Calculated properties

crystal, space group, case, theory, result
Ba2Pd3AgIn4 (100), #115, "BaPd2In2-terminated, with BaPdAgIn2 beneath", DFT-r2SCAN, workfunction 3.42 eV
Zr3O (0001), #167, "terminated by a half layer of O, with 3 Zr beneath", DFT-r2SCAN, azimuthally averaged tensile surface stress 0.9 N/m